First-principles data

The Hf–C complex (Hf_Zr–C_O) in m-zirconium dioxide (charge -1, spin 1/2, on the O site with 4 Zr at a mean 2.21 Å, about C1 symmetry, nucleus: O with 4 Zr at 2.14 to 2.28 Å, 2.69 Å from the atom with the most spin) was studied in DD-PBE0 on HSE06 geometries (remark: this charge is never the stable one), where its isotropic ¹⁷O hyperfine coupling a equals -5.52 MHz, its axial ¹⁷O hyperfine coupling b (A∥ = a + 2b) equals -4.27 MHz, its quadrupole coupling eQVzz/h of ¹⁷O equals -0.79 MHz and its net spin on the atom (in its Voronoi cell) equals 0.024 electrons.
Within ωB97M-V//ωB97X-D3(BJ), the gas-phase reaction Rh(OH)2F4 + H2O → Rh(OH)3F3 + HF (remark: this method missed its lab check on activation energies) is found to have an activation enthalpy at 298 K (from separated reactants, quartet path) of 38.5 kJ/mol.
A N dopant on an O site (N_O) in anatase titania (net spin 1 μB at charge 0 and 0 μB at charge -1) was studied in DD-r²SCAN (remark: one charge is never the lowest (negative U); the host also self-traps holes; such values missed their lab check), where its emission width at 0 K (hole capture at charge -1) equals 0.61 eV.
Within r²SCAN on r²SCAN+rVV10 geometries, a Cl atom (in Cl3OW; bonded to W) of reacted WOCl4 (split into Cl3OW (on Co) and Cl (on Co)) on pristine cobalt (0001) substrate (coverage 1.19 per nm²) (remark: other products may be lower) is found to have a Bader charge of Cl (ground state) of -0.54 e, a Bader charge of Cl (with the core hole, counting its charge) of 0.03 e and an adsorbate's gain of Bader electrons with the core hole (which overstates the charge transfer) of 0.83.
An ordered monolayer of the thiol C18H38S (R-SH → RS* + ½ H2, R = octadecyl) on bare TiC(100) (5.36 molecules per nm², 1 per cell) was studied in rev-vdW-DF2, where its number of gauche bonds in the tails equals 0 per cell, its mean number of bonds to the surface equals 3 per molecule, its bond length from the molecule's S to the surface's C equals 1.83 Å and its mean bond length from the molecule's S to the surface's Ti equals 2.54 Å.
A Zn atom (bonded to 4 O; 2.59 Å from the defect) at interstitial H (charge -1; as H on metal; nearest metals Zn at 1.7 Å, Zn at 1.7 Å, Zn at 2.6 Å, Ga at 2.7 Å and Zn at 2.7 Å) in amorphous Ga-Zn oxide (Ga:Zn = 1:2) was studied in LAK on r²SCAN geometries (remark: such values missed their lab check; a learned potential made the glass; usually not the lowest form at this charge; the sign means little, as η is near 1), where its quadrupole coupling C_Q of ⁶⁷Zn equals -23.4 MHz.
Within r²SCAN molecular dynamics, one impact of a neutral 25 eV Ne atom on amorphous SiO2 with a free OH surface concentration of 1.4 × 10¹⁴ cm⁻² (incident along the normal, aimed at a point 0.1 Å from the highest Si atom, on a line that passes 1.28 Å from O at the top and 1.96 Å from H 0.1 Å above the top, slab at 0 K, depths below the host's highest atom, negative above it) (remark: one trajectory, not a mean; a learned potential made the glass) is found to have a distance from the projectile to its nearest atom (at 0.8 fs) of 2.83 Å, a distance from the projectile to its nearest atom (at 5.1 fs) of 2.27 Å, a distance from the projectile to its nearest atom (at 9.3 fs) of 1.80 Å, a distance from the projectile to its nearest atom (at 14 fs) of 1.58 Å, a distance from the projectile to its nearest atom (at 18.7 fs) of 1.25 Å and a distance from the projectile to its nearest atom (at 21.2 fs) of 1.32 Å.
An O atom (bonded to 1 Ga and 3 Zn; 3.89 Å from the defect) at interstitial H (charge -1; as a hydroxyl; nearest metals Zn at 2.4 Å, In at 2.6 Å, Ga at 2.6 Å, Ga at 2.6 Å and Zn at 2.7 Å) in amorphous mixed oxide of indium, gallium and zinc in the atomic proportions 1:3:6 was studied in r²SCAN (remark: such values missed their lab check; a learned potential made the glass; metals trap two of the electrons, and in HSE06 such forms are almost never as stable as charge +1), where its quadrupole coupling C_Q of ¹⁷O equals -2.44 MHz and its field-gradient asymmetry η equals 0.75.
Within rev-vdW-DF2, the bond-breaking step that turns adsorbed CH3CCH into adsorbed CH2CCH plus hydrogen adatom on Al/Ru-terminated RuAl(110) (remark: this method missed its lab check) is found to have an activation barrier from the adsorbed reactant of 0.88 eV and an energy of the transition state relative to the gas-phase reactant of -2.17 eV.
Within optB86b-vdW on r²SCAN geometries, Cd migration by the vacancy mechanism in Hf (space group P63/mmc) (on Hf's site, paired with a vacancy of Hf) (remark: the same calculation in r2SCAN missed its lab check on differences between solutes) is found to have an activation energy of diffusion with equilibrium vacancies of 3.15 eV and an activation energy of diffusion at a fixed vacancy concentration of 0.83 eV.
Within r²SCAN+rVV10, a Na interstitial (Na_i) in antimonselite (antimony triselenide) is found to have a distance from the Na atom to its nearest neighbour, Se (charge +1) of 2.88 Å.
Within HSE06 on r²SCAN geometries, an O atom (bonded to 3 In; 2.83 Å from the defect) at an O vacancy holding one H (charge +1; as H on metal; the missing O was bonded to 4 In; nearest metals In at 2.1 Å, In at 2.1 Å, In at 2.4 Å, In at 2.5 Å and In at 3.5 Å) in amorphous In2O3 (remark: such values missed their lab check; a learned potential made the glass) is found to have a quadrupole coupling C_Q of ¹⁷O of 5.19 MHz.
A free-standing (010) slab, 1.73 nm thick, of ZrSi2 (zirconium disilicide) (space group Cmcm) (11 atomic layers, both faces Si-terminated and cut 2.14 Å above the next Zr layer) was studied in RPBE on rescaled r²SCAN geometries (remark: not checked against measurements), where its excess energy over the bulk crystal (0 K, surplus atoms referred to diamond Si) equals 0.214 eV/atom and its excess energy per nominal surface area (0 K, surplus atoms referred to diamond Si) equals 1.75 J/m².
Within r²SCAN+rVV10, a single Zn adatom on Os(0001) (remark: this method missed its lab check on barriers) is found to have a hopping diffusion barrier in the easiest direction of 0.137 eV.
the transition state of the gas-phase ligand exchange WBr5 + SiH3N(CH3)2 → W(N(CH3)2)Br4 + SiH3Br (doublet path) was studied in ωB97X-V, where its Si-Br distance (forming bond) equals 2.45 Å and its Si-Br Mayer bond order (forming bond) equals 0.69.
One H2 molecule in a-La2Si2O7 (at one cell's bottleneck, in a ring of 2 La, 3 Si and 5 O atoms, centred 0.85 Å from the nearest atom of the undisturbed glass, closest contact H to O 2.03 Å) was studied in r²SCAN+rVV10 (remark: a learned potential made the glass; bonds of the glass change), where its length of the hop over the barrier equals 3.4 Å, its largest net move of an atom of the glass in the hop over the barrier equals 2.1 Å, its barrier of that single hop from its shallower side (at coarser settings) equals 0.27 eV and its barrier of that single hop from its deeper side (at coarser settings) equals 1.10 eV.